Calculated properties

Within r2SCAN + SOC, Mn(SO2)2(AsF6)2 (Fdd2) is found to have a magnetocrystalline anisotropy constant of 0.0049 MJ/m³.
Within HSE, a Si-for-As substitution in Sr3SnAs4 (Pnma) (site 8d at 0.13 0.53 0.96) is found to have a (0/+) CTL above the VBM of 0.10 eV, a (0/+) CTL below the CBM of 1.04 eV, a (-/0) CTL above the VBM of 0.29 eV and a (-/0) CTL below the CBM of 0.85 eV.
K2PdPtO4 (Amm2) was studied in r2SCAN shifted to the HSE06 gap, where its absorption coefficient at 589 nm from direct transitions equals 41 per μm.
NiCo3Cr8S16 (Pmm2) was studied in r²SCAN, where its average volume per atom equals 17 Å3/atom.
Within r2SCAN+U, kieserite-type CoSeO4·H2O (at 300 K) is found to have a 90% quantile of the κL-weighted phonon frequency distribution for a 100 nm grain size of 176 cm-1.
FeRhAl2 (P4/mmm) was studied in r²SCAN, where its Weiss constant θ equals -271 K.
Within r2SCAN+U, EuCu2SiS4 (I-42m) is found to have a Weiss constant θ of -4.1 K.
Within HSE06 + SOC, holes in Sr(OH)Cl·4H2O (P-1) (remark: The holes are so heavy that they may hop rather than move in bands, which the calculation assumes) is found to have an absolute Seebeck coefficient S(T = 600 K) at doping level N = 1e+18 cm⁻³ of 793 uV/K, an absolute Seebeck coefficient S(T = 600 K) at doping level N = 1e+19 cm⁻³ of 595 uV/K, an absolute Seebeck coefficient S(T = 600 K) at doping level N = 1e+20 cm⁻³ of 396 uV/K and an absolute Seebeck coefficient S(T = 600 K) at doping level N = 1e+21 cm⁻³ of 194 uV/K.
Within r2SCAN with HSE06 band edges, interstitial Ti in diamond-cubic Ge (Fd-3m) is found to have a (+/2+) CTL above the VBM of 0.12 eV and a (+/2+) CTL below the CBM of 0.64 eV.
Within r2SCAN + SOC, Zr5NbFe4 (P4/mmm) is found to have a magnetocrystalline anisotropy constant of -0.033 MJ/m³ and an E_MAE of -0.0089 meV per magnetic atom.
A Cl-for-O substitution in NaSn2(PO4)3 (R-3c) (site 36f at 0.02 0.19 0.91, in the growth that favours it most) was studied in r2SCAN with HSE06 band edges, where its defect formation energy ΔHD,q (q = +1, EF = EV) equals -1.24 eV.
VRhPt2 (P4/mmm) was studied in r2SCAN + SOC, where its orbital moment of Rh for c-axis magnetisation equals 0.038 Bohr magnetons, its orbital moment of Pt for c-axis magnetisation equals 0.055 Bohr magnetons, its V orbital moment for magnetization along the a axis equals 0.005 Bohr magnetons, its Rh orbital moment for magnetization along the a axis equals 0.028 Bohr magnetons and its Pt orbital moment for magnetization along the a axis equals 0.052 Bohr magnetons.
Within r²SCAN, Li4Pu3TiS8 (C2/m) is found to have a spontaneous magnetization of 0.58 T.
Sr3As (R-3m) was studied in r2SCAN+rVV10, where its principal EFG component Vzz at the As site equals 5.92 ×10²¹ V/m², its ηQ(As) equals 0.00, its magnitude of CQ(As) equals 44.6 MHz and its frequency of the uppermost As NQR line equals 22.3 MHz.
Within r2SCAN + SOC, V2AsN (P6_3/mmc) is found to have an orbital moment of As for c-axis magnetisation of 0.003 Bohr magnetons and an As orbital moment for magnetization along the a axis of 0.002 Bohr magnetons.
Within r²SCAN, Sr3AuIn3 (C2/m) is found to have a principal EFG component Vzz at the Au site of -20.5 ×10²¹ V/m², a ηQ(Au) of 0.04, a magnitude of CQ(Au) of 271 MHz and a frequency of the uppermost Au NQR line of 135 MHz.
TiFe3Co4 (Pmmm) was studied in r2SCAN + SOC, where its magnetocrystalline anisotropy constant equals 0.19 MJ/m³ and its E_MAE equals 0.016 meV per magnetic atom.
Within r2SCAN+rVV10 and r2SCAN, barium phosphinate (Ccce) is found to have a m_pol (holes) of 6.8 m0.
Holes in Ga2TeSe4 (I4/m) was studied in HSE06 + SOC, where its peak relaxation-time-normalized power factor at 300 K with S at least 100 μV K⁻¹ in absolute value equals 14 ×10¹⁰ W/(m K² s).
Co5Pt (Amm2) was studied in r2SCAN + SOC, where its Pt orbital moment for magnetization along the a axis equals 0.086 Bohr magnetons and its orbital moment μL of Pt for b-axis magnetisation equals 0.100 Bohr magnetons.
CsYMnCl6 (P312) was studied in r2SCAN + SOC, where its orbital moment of Mn for c-axis magnetisation equals 0.004 Bohr magnetons and its Mn orbital moment for magnetization along [1 −1 0] equals 0.004 Bohr magnetons.
CaFe2Ge3 (Cmcm) was studied in r2SCAN + SOC, where its Fe orbital moment for magnetization along the a axis equals 0.059 Bohr magnetons and its orbital moment of Fe for c-axis magnetisation equals 0.061 Bohr magnetons.
Within r2SCAN+rVV10, Pm-3m VRh3(111) deposited on I4_1/amd NbBO4(110) is found to have an interface dipole potential of -1.35 eV.
Interstitial As in In4As3P (Pmm2) was studied in HSE (remark: further charges may be stable), where its (+/3+) CTL above the VBM equals 0.09 eV and its (+/3+) CTL below the CBM equals 0.54 eV.